Computed values

ScRhCoGe [F-43m, #216], at 15 gigapascals; GGA-PBEsol; net spin moment 0.2 μB per atom
RuCo6 [C2/m]; BEEF-vdW; net spin moment 1.3 μB per atom